formula; space group; functional; result
Rh₄GaGeAs₂; Pm; r²SCAN+rVV10; "volumetric mass density 9.66 g/cc; formation energy ΔE_cp relative to the most competing phases 24 meV per atom; cohesive energy E_c 5.17 eV/atom; total DOS at the Fermi energy 0.31 per eV per atom"
Cs₂KYH₆; R-3m; HSE; "calculated minimum direct band gap 4.06 eV; calculated SOC-corrected band gap 4.05 eV"
CdGa₄O₇(111) slab; C2/c; r²SCAN; surface energy 1.17 J/m²
RbGaH₃; P-1; DD-r²SCANH with spin-orbit coupling; calculated E_gap 5.64 eV